Simulation summary

At the RPBE on r²SCAN geometries level, a recoil event initiated on the silicon sublattice of Si (Fd3̄m) (bonded to 4 Si, 144-atom cell at 0 K, kicked along [-1 -0.32 -0.49], 54° from pointing at a bonded neighbour, on a line that passes 0.6 Å from the Si atom 4.5 Å ahead, one trajectory after a recoil of 15.7 eV) (remark: not checked against measurements) shows a potential energy over the perfect crystal's (at the trajectory's highest frame) of 12.45 eV. According to HSE06 on r²SCAN geometries, a recoil event initiated on the aluminum sublattice of Al₂O₃ (corundum structure, bonded to 6 O, 190-atom cell at 0 K, kicked along [1 -0.12 -0.88 -0.05], 38° from pointing at a bonded neighbour, on a line that passes 0.8 Å from the Al atom 2.7 Å ahead, one trajectory after a recoil of 81 eV) (remark: not checked against measurements) has a potential energy over the perfect crystal's (at the trajectory's highest frame) of 54.34 eV. At the HSE06 on r²SCAN geometries level, a recoil event initiated on the silicon sublattice of Si₃N₄ (β-Si3N4 structure, bonded to 4 N, 182-atom cell at 0 K, kicked along [-0.9 -0.1 1 -0.09], 56° from pointing at a bonded neighbour, on a line that passes 1.3 Å from the N atom 3.0 Å ahead, one trajectory after a recoil of 81 eV) (remark: not checked against measurements) shows a potential energy over the perfect crystal's (at the trajectory's highest frame) of 56.39 eV.